First-principles data

With HSEsol, we obtain for orthorhombic IrSbS (Pca2₁, No. 29) a theoretical band gap of 1.7 eV. Calculations on orthorhombic Tl₆SiGeF₁₄ (Cmmm, No. 65) (under an applied pressure of 3 GPa) with r²SCAN yield a theoretical band gap of 3.8 eV.